Calculations on the (11-20) surface of SrBiMnFeO6 in R3 (ending in 2 O over O, from the bulk band edges) with r²SCAN+U yield an ionization potential of 6.41 eV.
With r2SCAN, we obtain for a random solid solution of Nb0.25Mo0.75 in Im-3m a volume of 16.1 Å³ per atom.